r²SCAN+rVV10 gives U2LaRb3Se6 (space group C2/m) an effective mass of electrons of 0.41 m0.
r²SCAN gives NaPF6·H2O (space group Pnna) an effective mass of electrons of 0.62 m0.
r²SCAN+U predicts that Mo2Er5O12 (space group C2) has an effective mass of electrons of 3.00 m0.
r²SCAN+rVV10 predicts that Sn2RbCl5 (space group I4/mcm) has an effective mass of electrons of 0.56 m0.
r²SCAN gives CoSrRbH6 (space group F-43m) an effective mass of electrons of 0.99 m0.
r²SCAN predicts that RhSc3Na3O8 (space group R-3m) has an effective mass of electrons of 3.60 m0.
r²SCAN+U+rVV10 gives CoYCsBr6 (space group C2) an effective mass of electrons of 36.00 m0.
r²SCAN+rVV10 gives C26H36NiO4P2 (space group P-1) an effective mass of electrons of 4.50 m0.
r²SCAN+U gives WFe2Ba3O9 (space group P-3m1) an effective mass of electrons of 3.90 m0.
r²SCAN+U predicts that CrTcF6 (space group C2/m) has an effective mass of electrons of 1.20 m0.
r²SCAN+rVV10 predicts that C8H5NO2 (space group P-1) has an effective mass of electrons of 3.10 m0.
r²SCAN+rVV10 gives Sr5As3F (space group I4/mcm) an effective mass of electrons of 0.27 m0.
r²SCAN gives V2ZrNa3S6 (space group C2/m) an effective mass of electrons of 25.00 m0.
r²SCAN gives PbTiO3 (space group R-3c) an effective mass of electrons of 0.77 m0.
r²SCAN+rVV10 predicts that Pr(NH2SO3)3·2H2O (space group P-1) has an effective mass of electrons of 6.00 m0.
r²SCAN+rVV10 gives InScSr2Te5 (space group Cmc21) an effective mass of electrons of 0.40 m0.
r²SCAN+rVV10 gives PbCa4Po5 (space group I4/mmm) an effective mass of electrons of 0.15 m0.
r²SCAN+U gives CaTiW(PO4)3 (space group Cc) an effective mass of electrons of 11.00 m0.
r²SCAN+rVV10 gives rubidium hexachloroplumbate(IV) (space group Fm-3m) an effective mass of electrons of 0.42 m0.
r²SCAN+rVV10 gives Tl2TmNpSe4 (space group P2/m) an effective mass of electrons of 0.66 m0.
r²SCAN+rVV10 predicts that C16H18Cl2O2Sn (space group P-1) has an effective mass of electrons of 3.80 m0.
r²SCAN gives Mo2YKO8 (space group P-3m1) an effective mass of electrons of 1.80 m0.
r²SCAN predicts that RuYLiH6 (space group F-43m) has an effective mass of electrons of 0.67 m0.
r²SCAN+rVV10 gives AcLi2RbBr6 (space group R-3) an effective mass of electrons of 0.46 m0.